DFT results

Mg in place of one Mo atom 2.3 Å below the Mo/Si-terminated tetragonal MoSi2(110) surface by rev-vdW-DF2 → perpendicular height of magnesium measured from the outermost atoms of the clean surface -2.08 Å, distance of Mg from the ideal lattice position 0.23 Å, nearest Mg–Si separation 2.68 Å, nearest Mg–Mo separation 2.97 Å, q$_{Bader}$(Mg) 1.53 e, maximum displacement of the host atoms 0.37 Å
single magnesium atom substituted into the molybdenum lattice 0.7 Å beneath the (111) face by rev-vdW-DF2 → perpendicular height of magnesium measured from the outermost atoms of the clean surface -0.39 Å, distance of Mg from the ideal lattice position 0.34 Å, nearest Mg–Mo separation 2.80 Å, q$_{Bader}$(Mg) 1.30 e, maximum displacement of the host atoms 0.20 Å